Calculated properties

When Y3HfRh4 [P4/mmm] is calculated with DFT (r2SCAN), the average atomic basin volume of yttrium from Bader analysis is 14.5 Å³, the average atomic basin volume of hafnium from Bader analysis is 13.4 Å³ and the average atomic basin volume of rhodium from Bader analysis is 24.3 Å³. When Ca2PdPt3Al4 [P-4m2] is calculated with DFT (r2SCAN), the ε$_2$ at 3 eV excluding the intraband (Drude) term is 5.7 and the ε$_2$ at 5 eV excluding the intraband (Drude) term is 5.6. When Zr$_3$Pd [Cmcm, #63] is calculated with DFT (r2SCAN), the B$_0$ is 108 GPa. We ran r2SCAN+U on Ni$_5$FeO$_4$(BO$_3$)$_2$ [Pmc2$_1$, #26] and found that its electron band mass is 2.00 m0. When MgO$_6$H$_{12}$I$_8$ [P$\bar{1}$, #2] is calculated with r2SCAN+rVV10, the E above hull is 0.0 meV/atom, the E$_{coh}$ is 3.08 eV/atom, the ρ is 3.69 g/cm^3 and the formation energy with SOC is -0.908 eV/atom. In experiments on MgO6H12I8 (P-1), the density is 3.4 g/cm³ (single crystal). We ran DFT (r2SCAN) on Y$_3$Sc$_7$Pt$_4$ [C2/m, #12] and found that its net μ$_{spin}$ (SOC) is 2.70 μB per formula unit. When Ge$_2$N$_3$H [Cmc2$_1$, #36] is calculated with DFT (r2SCAN), the calculated band gap E$_g$ is 3.54 eV. When Rb$_5$OBr [C2/c, #15] is calculated with r2SCAN+rVV10, the O-2p N(E$_F$) per eV per O atom is 0.066 and the Br-4p N(E$_F$) per eV per Br atom is 0.036. When Ba2V2O5 [P4/mmm] is calculated with r2SCAN+U, the L* (CIELAB colour) is 47, the CIELAB a* is -4, the CIELAB yellow-blue coordinate b* is -9 and the chroma C* is 10. We ran r2SCAN+SOC on Ba$_3$GeN [C2/m, #12] and found that its VB spin splitting is 0.00 meV, its VB spin-splitting coefficient α is 0.00 eV Å, its conduction-band spin splitting is 0.00 meV and its spin-splitting strength α in the conduction band is 0.00 eV Å. When NaMnAsO4 [Pnma] is calculated with hybrid DFT (HSE06), the maximum magnitude of the atomic-sphere moment μ(Mn) is 4.24 μ_B. When YSI [Pmmn, #59] is calculated with r2SCAN+rVV10, the electron band mass is 1.30 m0.